[DFT-r2SCAN] hexagonal Ni3Mn2Ca (P6/mmm, No. 191): maximum local moment m_max = 3.60 Bohr magnetons, magnetization = 1.15 T, absolute spin polarisation at the Fermi level = 1 %, FM stabilisation energy against the most favourable competing order = 32.1 meV per magnetic atom
[DFT-PBE] Zr3Co3Ga2Si (Amm2): theoretical energy band gap = 0.00 eV